First-principles data

Task: estimate the PBEsol result for rhombohedral BaSrHf6O12 (R3m, rhombohedral) (remark: doubtful: it includes the strain energy of another functional's geometry).
Answer: enthalpy of mixing ΔH_mix from the R3m end members BaHf3O6 and SrHf3O6 -1.590 meV atom⁻¹